Calculated properties

formula	space group	case	theory	remark	result
zinc indium selenide (ZnIn₂Se₄)	P6₃mc	-	derived from a calculation of effective masses (r2SCAN on HSE06+D3's structure, without spin-orbit coupling)	-	average intralayer effective mass of electrons at the r²SCAN level 0.11 m0
NiIrZn₂	Fm3̄m	compare: structure	DFT-LDA	-	calculated Eg (LDA) 0.00 eV
NaTaS3	Pnma	-	r2SCAN meta-GGA	-	effective hole mass mh* along the direction of largest mass 0.59 m0; VB1–VB2 splitting at the VBM 0.04 eV; minimum energy separation to the next conduction band for states near the CBM 0.00 eV; smallest energy separation to the next band among states near the valence band maximum 0.00 eV; energy of the lowest opposite-spin conduction state above the conduction band minimum 0.00 eV; energy separation between the VBM and the opposite-spin valence band edge 0.00 eV
BaTe2O6	P312	-	r2SCAN+rVV10 with independent particles and HSE06's gap	-	independent-particle electronic dielectric constant 4.18; Abbe number 16.4; difference in optical absorption threshold between polarizations 0.09 eV; linear absorption coefficient at a wavelength of 589 nm 0.00 per μm
Ca₂YPt	Cmcm	-	r2SCAN meta-GGA	-	volume per atom 29.9 Å³ per atom
K₂AuH₃	C2/c	-	r2SCAN meta-GGA	-	formation energy from the elements -0.27 eV/atom
AlSiP₃	Pnma	-	r2SCAN meta-GGA	-	conduction-band density of states effective mass 0.50 m0; smallest principal value of the conduction-band effective mass tensor 0.22 m0; electron effective mass in the heaviest direction 0.41 m0; energy of the next band above the CBM at the same k-point, relative to the CBM 0.00 eV; m*_DOS,h 1.05 m0; minimum eigenvalue of the hole effective-mass tensor 0.32 m0
Ba2HfTiO6	P4mm	-	r2SCAN meta-GGA	without LO-TO splitting	top zone-centre optical mode 761 1/cm
Ca₃Au₄Zn₂Ga₅	Immm	-	PBEsol, quasi-harmonic to first order	-	direction-averaged linear CTE at 300 K from PBEsol 18.1 ppm/K; thermodynamic Gruneisen parameter γth from PBEsol at T = 300 K 1.98; isochoric thermal pressure coefficient at 300 K calculated with the PBEsol functional 4.24 MPa/K
PdSe₆Br₂	P1̄	-	r2SCAN with independent particles and HSE06's gap	-	maximum theoretical power conversion efficiency (PCE) of a solar absorber layer 50 nm thick 12.3 %
K6BaP8O20	P-1	-	r2SCAN+rVV10	-	density ρ 2.60 g/cm³; formation energy with respect to competing phases 123 meV/atom; cohesive energy 5.00 eV/atom
ZrSn₂	Fddd	-	r2SCAN+rVV10, from the optical spectrum	-	free-carrier plasma frequency ωp 4.73 eV
CsPbBi	Imm2	-	a relaxation time of 10 fs in r2SCAN with spin-orbit coupling	-	maximum n-type power factor at 600 K (τ = 10 fs) 36.7 μW/(cm K²); maximum p-type power factor at 600 K (τ = 10 fs) 33.8 μW/(cm K²)
AgLuTe2	R-3m	-	r2SCAN, of the electrons alone	-	refraction index 3.124; birefringence δ 0.133
Li₂AlTeI₃	Cm	-	r2SCAN+rVV10	-	calculated E_gap 2.88 eV
wolframite-type MgWO4	P2/c	-	r2SCAN meta-GGA	-	effective hole mass mh* along the direction of largest mass 4.79 m0; VB1–VB2 splitting at the VBM 0.23 eV; minimum energy separation to the next conduction band for states near the CBM 0.32 eV; smallest energy separation to the next band among states near the valence band maximum 0.00 eV